Within r2SCAN, ScHf₃Ir₂ (space group Pmc2₁) is found to have an average interband ε₂ between 800 and 2500 nm of 24.

Within r2SCAN, W2SiP (space group P4mm) is found to have an average interband ε₂ between 800 and 2500 nm of 21.

LaMgPt₂P₂ (space group P-3m1) was studied in r2SCAN, where its average interband ε₂ between 800 and 2500 nm equals 22.

Within r²SCAN+rVV10, Y₈GaGe₃Se₄ (space group R-3m) is found to have an average interband ε₂ between 800 and 2500 nm of 17.

Within r2SCAN, Y₄Pd₁₅In (space group P4/mmm) is found to have an average interband ε₂ between 800 and 2500 nm of 20.

Within r2SCAN, Ni₃CoS₄ (space group P-43m) is found to have an average interband ε₂ between 800 and 2500 nm of 24.

Within r2SCAN, Sc₃Ru₂Si₄ (space group C2/m) is found to have an average interband ε₂ between 800 and 2500 nm of 32.

PaIrAl (space group P-62m) was studied in r2SCAN, where its average interband ε₂ between 800 and 2500 nm equals 35.

Within r2SCAN, ScNi₂Ge₃ (space group I4/mmm) is found to have an average interband ε₂ between 800 and 2500 nm of 30.

Ca₂Zn₆Sn (space group P-3m1) was studied in r2SCAN, where its average interband ε₂ between 800 and 2500 nm equals 59.

Within r2SCAN, Tc₈N (space group P-3m1) is found to have an average interband ε₂ between 800 and 2500 nm of 59.

Within r2SCAN, La₂Pt₄SnSb₃ (space group P-4m2) is found to have an average interband ε₂ between 800 and 2500 nm of 23.